First-principles data

| Formula | Symmetry | Case | Theory | Net moment [μB/atom] | lab value |
|---|---|---|---|---|---|
| L12 Fe3Ge | - | uniaxial strain ∥ [001]: +1% | DFT (PBEsol) | 1.56 | unstrained Fe3Ge (cubic L1_2 (ε1), Pm-3m): saturation moment per atom = 1.65 μB (0 K) |
| L10 MnRh | P4/mmm | at the lattice parameters of PtMn | WC | 0.00 | - |
| MoMnAs2 | Pmn2_1 | moments alternating up-down-up-down | DFT (PBEsol) | 0.00 | - |
| L12 Ni3Pt | - | - | r2SCAN meta-GGA | 0.71 | saturation moment per atom = 0.38 μB (Cu3Au type (L1_2), ordered, annealed, ordered; extrapolated to 0 K) |